At the DFT (PBEsol) level, Sr3GeO5 in Pa-3 shows a shear elastic modulus of 39 GPa and a Young's modulus E of 102 GPa.
At the DFT (r2SCAN) level, LiGaS2 in I-42d shows a shear elastic modulus of 24 GPa and a Young's modulus E of 62 GPa.
According to r²SCAN+rVV10, BeCl2 in R3m has a shear elastic modulus of 16 GPa and a Young's modulus E of 41 GPa.
According to DFT (r2SCAN), Rh2Pt6P3 in I41md has a shear elastic modulus of 57 GPa and a Young's modulus E of 159 GPa.
At the DFT (r2SCAN) level, ZnAlAsS in Pmn21 shows a shear elastic modulus of 40 GPa and a Young's modulus E of 101 GPa.
According to r²SCAN+rVV10, Sr3Cr2Ge3O12 in Ia-3d has a shear elastic modulus of 78 GPa and a Young's modulus E of 198 GPa.
According to r²SCAN+U+rVV10, Ni2TiRe2TeO14 in P3 has a shear elastic modulus of 37 GPa and a Young's modulus E of 92 GPa.
At the DFT (r2SCAN) level, Ca8Pt in Fm-3m shows a shear elastic modulus of 10 GPa and a Young's modulus E of 25 GPa.
According to DFT (r2SCAN), CuAlSi2N4 in Pc has a shear elastic modulus of 131 GPa and a Young's modulus E of 331 GPa.
At the DFT (r2SCAN) level, Ir4B5 in P63/mmc shows a shear elastic modulus of 55 GPa and a Young's modulus E of 155 GPa.
According to DFT (r2SCAN), ZrPdAu in Pnma has a shear elastic modulus of 62 GPa and a Young's modulus E of 164 GPa.
According to r²SCAN+rVV10, K2ZnSe2 in Ibam has a shear elastic modulus of 12 GPa and a Young's modulus E of 30 GPa.